* HfPd8 (I4/mmm), uniaxially strained by +3% along [001]: AM05 average DOS within approximately ±0.2 eV of the Fermi level 0.999 states/eV per atom